(0001) hexagonal close-packed Rh surface, film thickness 10.8 Å by DFT (PBE) → mean density of states in a window of roughly ±0.2 eV centred on EF 1.675 states/eV per atom
AlNi, (11-20) thin film, parent-cubic {110} orientation, thickness of about 8 Å, with replacement of the outermost aluminum by indium by DFT (PBEsol) → mean density of states in a window of roughly ±0.2 eV centred on EF 0.677 states/eV per atom
Ge2NiPd2Ru in P-4m2, #115 by DFT-LDA → mean density of states in a window of roughly ±0.2 eV centred on EF 0.794 states/eV per atom
Ni3Sb4 in C2/m by DFT (PBEsol) → mean density of states in a window of roughly ±0.2 eV centred on EF 0.481 states/eV per atom
(001) Ag2Al2Cu surface in C2/m, #12, film thickness 4.6 Å by DFT (PBE) (remark: doubtful) → mean density of states in a window of roughly ±0.2 eV centred on EF 0.449 states/eV per atom
Re in P63/mmc, (0001) surface, 6.7 Å film by DFT (PBE) → mean density of states in a window of roughly ±0.2 eV centred on EF 1.136 states/eV per atom
TaP in P-6m2, (11-20) surface, 11.6 Å film by LDA (VWN) → mean density of states in a window of roughly ±0.2 eV centred on EF 0.479 states/eV per atom
(100) NRuW surface in P4/nmm, #129, film thickness 7.1 Å by vdW-DF-C09 → mean density of states in a window of roughly ±0.2 eV centred on EF 0.651 states/eV per atom
(101) θ-Al2Cu surface in I4/mcm, #140, film thickness 9.5 Å by DFT (PBEsol) → mean density of states in a window of roughly ±0.2 eV centred on EF 0.399 states/eV per atom
PtCuSn2 in Pnnm, (010) surface, 3.5 Å film by DFT (PBEsol) → mean density of states in a window of roughly ±0.2 eV centred on EF 0.401 states/eV per atom
In, (001) thin film, around 7 angstroms thick, outermost indium swapped out for aluminum by r2SCAN meta-GGA (remark: doubtful) → mean density of states in a window of roughly ±0.2 eV centred on EF 0.657 states/eV per atom
GeSi2Sn in R3m, #160 by DFT (PBEsol) (remark: doubtful) → mean density of states in a window of roughly ±0.2 eV centred on EF 0.070 states/eV per atom
TaSnSe4 in P2/m, sheet, 1 layer by vdW-DF-C09 → mean density of states in a window of roughly ±0.2 eV centred on EF 0.443 states/eV per atom
(10-10) AlRhTh surface in P-62m, #189, film thickness 12.3 Å by DFT (PBEsol) → mean density of states in a window of roughly ±0.2 eV centred on EF 0.708 states/eV per atom
CoNi2Si6 in I4/mmm, (100) surface, 3.8 Å film by DFT (PBE) → mean density of states in a window of roughly ±0.2 eV centred on EF 0.398 states/eV per atom
Ti in Fm-3m by DFT (PBE) → mean density of states in a window of roughly ±0.2 eV centred on EF 1.631 states/eV per atom, mean Fermi speed 3.579 10⁵ m/s
PdSe2 in Pa-3, (100) surface, 12.4 Å film by DFT (PBE) → mean density of states in a window of roughly ±0.2 eV centred on EF 0.456 states/eV per atom
(11-20) CNTaTi surface in R3m, #160, film thickness 7.7 Å by r2SCAN meta-GGA → mean density of states in a window of roughly ±0.2 eV centred on EF 0.379 states/eV per atom
(110) B1 CTa surface, film thickness 4.8 Å by DFT-LDA → mean density of states in a window of roughly ±0.2 eV centred on EF 0.683 states/eV per atom
ScTaFe in Fmmm, (110) surface, 6.8 Å film by DFT (PBEsol) (remark: doubtful) → mean density of states in a window of roughly ±0.2 eV centred on EF 1.343 states/eV per atom
(11-20) Ca2N surface in R-3m, #166, film thickness 5.3 Å by DFT (PBE) → mean density of states in a window of roughly ±0.2 eV centred on EF 0.616 states/eV per atom
(111) Mo surface, film thickness 8.1 Å by revPBE → mean density of states in a window of roughly ±0.2 eV centred on EF 0.726 states/eV per atom
(11-20) CGe4Si5 surface in R3m, #160, film thickness 5.6 Å by DFT-LDA → mean density of states in a window of roughly ±0.2 eV centred on EF 0.323 states/eV per atom
Bi2GaIn, (001) thin film, around 15 angstroms thick, outermost bismuth swapped out for arsenic by DFT (PBE) → mean density of states in a window of roughly ±0.2 eV centred on EF 0.389 states/eV per atom
AuS2Sb in P4mm, #99, 2D sheet, 3-layer by DFT-LDA → mean density of states in a window of roughly ±0.2 eV centred on EF 0.231 states/eV per atom
Cd2Ni3Sn2 in C2/m, #12 by DFT (PBEsol) → mean density of states in a window of roughly ±0.2 eV centred on EF 0.586 states/eV per atom
(110) cubic NZr surface, film thickness 19.3 Å by DFT (PBEsol) → mean density of states in a window of roughly ±0.2 eV centred on EF 0.375 states/eV per atom
AuLi2P in P63/mmc, #194 by r²SCAN+SOC → mean density of states in a window of roughly ±0.2 eV centred on EF 0.077 states/eV per atom
hcp Cu in P63/mmc by r2SCAN meta-GGA → mean density of states in a window of roughly ±0.2 eV centred on EF 0.308 states/eV per atom, mean Fermi speed 10.11 10⁵ m/s
(10-10) MoN2W surface in P-3m1, #164, film thickness 9.8 Å by r2SCAN meta-GGA → mean density of states in a window of roughly ±0.2 eV centred on EF 0.365 states/eV per atom
GaSbSe2Te in C2/m, #12, 2D sheet, layer number N = 1 by DFT-LDA → mean density of states in a window of roughly ±0.2 eV centred on EF 0.330 states/eV per atom
(010) MnP-type PdSi surface, film thickness 5.2 Å by DFT-LDA (remark: doubtful) → mean density of states in a window of roughly ±0.2 eV centred on EF 0.372 states/eV per atom